Within DFT-PBE, a sheet of GeSe is found to have an IP of 4.9 eV. Within DFT-PBE, a free-standing 2D crystal of WMo₃SSe₇ (remark: doubtful) is found to have an IP of 5.4 eV. A free-standing 2D crystal of Hf₃S₅Te was studied in DFT (r2SCAN), where its IP equals 6.2 eV. A free-standing 2D crystal of BiInSe₂Te was studied in hybrid DFT (HSE06), where its IP equals 6.2 eV. A free-standing 2D crystal of Bi₂Te₃ (+1% biaxial strain in its plane) was studied in DFT-PBEsol, where its IP equals 5.4 eV. A sheet of WS2 (-0.5% uniaxial strain along a shortest lattice vector) was studied in DFT (r2SCAN), where its IP equals 5.9 eV. Within DFT-PBE, a free-standing 2D crystal of CdNiCl₄ is found to have an IP of 7.0 eV. Within DFT-PBEsol, a free-standing 2D crystal of GeS (+1.5% biaxial strain in its plane) is found to have an IP of 4.8 eV. Within DFT-PBEsol, a sheet of BiSbTe3 (+1% biaxial strain in its plane) is found to have an IP of 5.2 eV. Within WC, a free-standing 2D crystal of SnPtS₄ is found to have an IP of 6.1 eV. Within DFT (r2SCAN), a free-standing 2D crystal of HfSnS₄ is found to have an IP of 6.9 eV. Within DFT-PBE, a sheet of GeSb2SeTe3 (remark: doubtful: the k-points may have missed a band edge, or a crossing of bands) is found to have an IP of 4.9 eV.